First-principles data

crystal & space group & case & method & density of states within about 0.4 eV of the Fermi level [states/eV per atom] \\
\hline
TaMo3Si2Ge6 & Pm & neutral Mo vacancy (next to 7 Ge and 2 Si), 24-atom cell & r²SCAN+SOC & 0.301 \\